Q: What does HSE06@PBE give for Si3N4 in P63/m, hexagonal (at 15 GPa, started as P63)?
A: The computed minimum vertical band gap is 6.258 eV.
Experimentally, Si3N4 (γ, spinel, Fd-3m) at ambient pressure has a band gap of 5.05 eV.

Q: What does GGA-PBE give for InYSc2N4 in Pmm2, orthorhombic?
A: The computed minimum vertical band gap is 0.748 eV.

Q: What does GGA-PBEsol give for low quartz (SiO2) (-3% biaxial strain in the (0001) plane)?
A: The out-of-plane strain ε_⊥ for the (0001) orientation is 0.650 %.

Q: What does GGA-PBE give for a sheet of MoWS2Se2 (+1.6% biaxial strain in its plane)?
A: The elastic strain energy is 7.070 meV atom⁻¹ and the average in-plane stress (tensile positive) is 2.265 N/m.

Q: What does HSE06@PBE give for ordered ZnS0.5Se0.5 in R3m, rhombohedral (at 3 GPa)?
A: The computed minimum vertical band gap is 2.542 eV.

Q: What does rev-vdW-DF2 give for SnSeTe in P3m1, trigonal (on the lattice of PtSeTe)?
A: The elastic stiffness coefficient c13 is 121.4 GPa, the elastic stiffness coefficient c33 is 139.5 GPa, the elastic stiffness coefficient c44 is 36.02 GPa and the Hill-averaged Poisson ratio is 0.430.

Task: estimate the PET-MAD-S 1.6 (machine-learned potential) result for SrZn2N2 in P2/m (+1.6% uniaxial strain along [100]).
Answer: elastic strain energy 1.250 meV atom⁻¹ and σ_uniaxial (tensile > 0) 1.687 GPa

Q: What does SCAN give for PbMgAs2 in P3m1, trigonal?
A: The average volume per atom is 29 Å^3/atom.